| Compound | System | Functional | Remark | σDW (negative if stripe domains are more stable) [meV/Å] | Ratio of the peak polar displacement between domain walls to that of the monodomain layer |
|---|---|---|---|---|---|
| SnS-type PbGeS2 monolayer with upper Ge–S and lower Pb–S sublayers, uncharged 180° domain wall | started between two rows, two walls per 6 cells | r²SCAN+rVV10 | not checked against measurements; the wall may be at a saddle, and functionals differ widely | 70.61 | 1.03 |